crystal & space group & case & method & remark & result \\
\hline
tetragonal ordered ZrSi$_{0.5}$Ge$_{0.5}$O$_{4}$ & I$\bar{4}$m2 & - & r²SCAN+D3(BJ)-ATM & without LO-TO splitting & highest zone-center phonon frequency 980 cm⁻¹ \\
orthorhombic ordered Hf$_{0.5}$Zr$_{0.5}$Ni$_{2}$B$_{2}$ & Cmmm & - & DFT (r2SCAN) & - & volume 10.2 Å³ per atom \\
orthorhombic TiAu$_{5}$ & Cmmm & at 5 GPa & DFT (r2SCAN) & - & volume 16.8 Å³ per atom \\
tetragonal NbPt$_{2}$Al & P4/mmm & - & DFT (r2SCAN) & - & volume 15.2 Å³ per atom \\